Simulation summary

Within r2SCAN+DMFT at 600 K with a fixed double counting, Hf8CoPd9Sn8 (F-43m, no. 216) (double counting: fixed, bands: r2scan, kelvin: 600) is found to have a magnetic ions' share of the states at the poorer edge of the gap by DMFT, taken as 0 if there is no gap or a wide band sets it of 0.00 %.
Within DFT (r2SCAN), Sc3Rh3SiP2 (P-62m, no. 189) is found to have a net moment of 0.00 μB/atom.
Within DFT (r2SCAN), Hf3V7CrAl (P3m1, no. 156) (remark: the magnetic order is undecided) is found to have a largest atomic moment of 3.13 μB, a magnetisation of 0.00 T and a size of the spin polarisation at Fermi level of 0.00 %.
Within r2SCAN+rVV10, the (210) surface of Rh2WO6 (P42/mnm) is found to have a surface energy of 1.85 J/m2.
Within DFT (r2SCAN), Re2C (P6_3/mmc, no. 194) is found to have a net moment of 0.00 μB/atom.
Within r2SCAN+rVV10, hexagonal gallium monosulfide (spin-unpolarized) is found to have an energy of formation of -0.77 eV/atom. In the lab, GaS (P63/mmc) shows a formation enthalpy of -46.4 kcal/mol (298 K, combustion calorimetry).
Ti2Mn2CoSn (P-3m1, no. 164) was studied in DFT (r2SCAN), where its energy of formation equals -0.15 eV/atom.
Within AMSET (on r2SCAN's bands), MgZn2Se3 (Imm2, no. 44) (light: 450, lifetime: 1, gap: HSE06, bands: semilocal, shift: -0.1) (remark: with an input set by hand) is found to have a mobility of electrons in the cell of 296.2 cm²/(V s) and a mobility of holes in the cell of 31.1 cm²/(V s).
Ca2Zr4MnZnAs7 (R3m, no. 160) was studied in DFT (r2SCAN), where its volume equals 21.4 Å³/atom.
Within DFT (r2SCAN), AgBr (silver monobromide) (F-43m, no. 216) is found to have a density of 5.12 g/cm³, an energy above competing phases of 32 meV/atom and a cohesive energy of 2.52 eV/atom. When AgBr (Fm-3m) is measured, the cohesive energy is 496.8 kJ/mol (enthalpy of atomisation at 298 K). When AgBr (bromyrite, Fm-3m) is measured, the density is 6.474 g/cm³.
Within DFT (r2SCAN), Fe2Rh3Si (P-3m1) is found to have a net moment of 0.00 μB/atom.
Within r2SCAN+U+rVV10, Y2CoSnO6 (R3, no. 146) is found to have a largest atomic moment of 2.60 μB, a magnetisation of 0.00 T and a lead of parallel spins over the best other order of -1 meV per magnetic atom.